the reaction SiH3CH3* → CH3* + SiH3* on Ni/Si-terminated NiSi(111) precovered with 6.9 Cl per nm², 1.16 nm² cell | r2SCAN+rVV10//rev-vdW-DF2 (remark: the same calculation in rev-vdW-DF2 missed its lab check on clean surfaces' barriers; the layer rearranges into a higher form than its reference, and a lower one may exist; the barrier may be too high, as the path starts above the reactants' lowest state; the saddle has no imaginary mode on a rigid slab) | reverse activation energy relative to the separately adsorbed products: 2.33 eV
surface reaction HCOOH_ads → HCO_ads + OH_ads on Mo(321) with a Cl precoverage of 7.2 × 10¹⁴ atoms/cm², slab cell with a surface area of 1.11 nm² | RPBE//rev-vdW-DF2 | reverse activation energy relative to the separately adsorbed products: 2.02 eV | ΔE_a,app (covered − clean), with gas-phase reference states: 1.30 eV
decomposition of H2O2* to OOH* + H* over Ir(111) in the presence of coadsorbed cyclopentadienyl (Cp) at 1.9 nm⁻², slab cell with a surface area of 1.61 nm² | RPBE//rev-vdW-DF2 (remark: an adsorbed state may be short-lived; the layer has a lower arrangement that the search missed) | reverse activation energy relative to the separately adsorbed products: 0.62 eV